DFT results

Task: estimate the LAK on r2SCAN geometries result for an O atom (bonded to 4 In; 3.44 Å from the defect) at an O vacancy holding one H (charge +1; as H on metal; the missing O was bonded to 3 In; nearest metals In at 2.0 Å, In at 2.1 Å, In at 2.2 Å, In at 3.7 Å and In at 3.7 Å) in amorphous indium-gallium oxide (3:1 In:Ga) (remark: such values missed their lab check; a learned potential made the glass).
Answer: oxygen-17 quadrupolar coupling C_Q -1.29 MHz

Q: What does HSE06 on r2SCAN geometries give for an O atom (bonded to 1 In, 2 Ga and 1 Zn; 2.85 Å from the defect) at an O vacancy holding one H (charge -1; as H on metal; the missing O was bonded to 2 In and 1 Zn; nearest metals Zn at 1.8 Å, In at 2.1 Å, In at 2.3 Å, In at 3.3 Å and In at 3.4 Å) in amorphous 2:1:3 indium-gallium-zinc oxide (remark: such values missed their lab check; a learned potential made the glass; metals trap two of the electrons, and in HSE06 such forms are almost never as stable as charge +1; includes a lasting rearrangement of the glass)?
A: The oxygen-17 quadrupolar coupling C_Q is 4.00 MHz.

Task: estimate the LAK on r2SCAN geometries result for an O atom (bonded to 1 In, 1 Ga and 1 Zn at 1.78 to 2.16 Å) in a-InGaZnO4 model prepared by cooling at 270 K/ps (quenched, defect-free, sample ID 2) (remark: such values missed their lab check; a learned potential made the glass).
Answer: oxygen-17 quadrupolar coupling C_Q 4.20 MHz

Task: estimate the r²SCAN result for an O atom (bonded to 3 In and 1 Ga; 2.48 Å from the defect) at interstitial H (charge -1; as H on metal; nearest metals In at 1.8 Å, In at 2.0 Å, Ga at 2.8 Å, In at 3.1 Å and Zn at 3.2 Å) in amorphous In-Ga-Zn oxide (In:Ga:Zn = 2:2:1) (remark: such values missed their lab check; a learned potential made the glass; usually not the lowest form at this charge).
Answer: oxygen-17 quadrupolar coupling C_Q -2.82 MHz and asymmetry parameter of the nuclear quadrupole interaction 0.43

Task: estimate the LAK on r2SCAN geometries result for an O atom (bonded to 2 In and 2 Ga; 3.16 Å from the defect) at interstitial H (charge -1; as a hydroxyl; nearest metals Ga at 2.5 Å, In at 2.6 Å, Ga at 2.8 Å, In at 3.2 Å and In at 3.3 Å) in amorphous indium-gallium oxide (1:1 In:Ga) (remark: such values missed their lab check; a learned potential made the glass; metals trap two of the electrons, and in HSE06 such forms are almost never as stable as charge +1).
Answer: oxygen-17 quadrupolar coupling C_Q 3.15 MHz

Task: estimate the HSE06 on r2SCAN geometries result for an O atom (bonded to 2 In, 1 Ga and 1 Zn; 3.09 Å from the defect) at an O vacancy (charge 0; the missing O was bonded to 3 In and 1 Ga; nearest metals In at 2.0 Å, In at 2.1 Å, In at 2.3 Å, Ga at 2.6 Å and In at 3.5 Å) in amorphous 5:1:3 indium-gallium-zinc oxide (remark: such values missed their lab check; a learned potential made the glass; it may ionize in a larger cell).
Answer: oxygen-17 quadrupolar coupling C_Q 2.16 MHz

Task: estimate the HSE06 on r2SCAN geometries result for an O atom (bonded to 3 In and 1 Zn; 3.04 Å from the defect) at an O vacancy (charge 0; the missing O was bonded to 2 In and 1 Zn; nearest metals In at 1.3 Å, In at 2.2 Å, Zn at 2.8 Å, Ga at 3.2 Å and In at 3.5 Å) in amorphous In-Ga-Zn oxide (In:Ga:Zn = 3:1:1) (remark: such values missed their lab check; a learned potential made the glass; includes a lasting rearrangement of the glass).
Answer: oxygen-17 quadrupolar coupling C_Q -2.53 MHz

Task: estimate the HSE06 on r2SCAN geometries result for an O atom (bonded to 2 Ga and 1 Zn; 3.06 Å from the defect) at an O vacancy holding two H (charge 0; as two H on metals; the missing O was bonded to 3 Ga; nearest metals Ga at 1.6 Å, Ga at 2.2 Å, Ga at 3.1 Å, Zn at 3.2 Å and Ga at 3.3 Å) in amorphous gallium-zinc oxide (2:1 Ga:Zn) (remark: such values missed their lab check; a learned potential made the glass; the sign means little, as η is near 1).
Answer: oxygen-17 quadrupolar coupling C_Q 5.50 MHz

Task: estimate the LAK on r2SCAN geometries result for an O atom (bonded to 2 In, 1 Ga and 1 Zn; 3.17 Å from the defect) at an O vacancy holding two H (charge +2; as one H on metal and a hydroxyl; the missing O was bonded to 2 In and 2 Zn; nearest metals In at 2.0 Å, Zn at 2.5 Å, In at 2.8 Å, Zn at 3.1 Å and Zn at 3.5 Å) in amorphous In-Ga-Zn oxide (In:Ga:Zn = 1:1:2) (remark: such values missed their lab check; a learned potential made the glass).
Answer: oxygen-17 quadrupolar coupling C_Q 3.79 MHz

Task: estimate the r²SCAN result for an O atom (bonded to 2 In and 1 Ga; 1.66 Å from the defect) at interstitial H (charge +1; as a hydroxyl; nearest metals Ga at 2.4 Å, In at 2.7 Å, Ga at 2.8 Å, In at 2.8 Å and In at 2.8 Å) in amorphous 4:2:3 indium-gallium-zinc oxide (remark: such values missed their lab check; a learned potential made the glass; the sign means little, as η is near 1).
Answer: oxygen-17 quadrupolar coupling C_Q 2.35 MHz and asymmetry parameter of the nuclear quadrupole interaction 0.92

Task: estimate the HSE06 on r2SCAN geometries result for an O atom (bonded to 1 In, 1 Ga and 1 Zn; 3.99 Å from the defect) at interstitial H (charge +1; as a hydroxyl; nearest metals Ga at 2.3 Å, Zn at 2.7 Å, In at 2.7 Å, Ga at 2.9 Å and In at 2.9 Å) in amorphous In-Ga-Zn oxide (In:Ga:Zn = 1:3:2) (remark: such values missed their lab check; a learned potential made the glass).
Answer: oxygen-17 quadrupolar coupling C_Q 5.17 MHz

Task: estimate the r2SCAN with semicore states result for an O atom (bonded to 4 In at 2.07 to 2.26 Å) in amorphous In2O3 (quenched, defect-free, sample ID 4) (remark: such values missed their lab check; a learned potential made the glass).
Answer: oxygen-17 quadrupolar coupling C_Q -1.84 MHz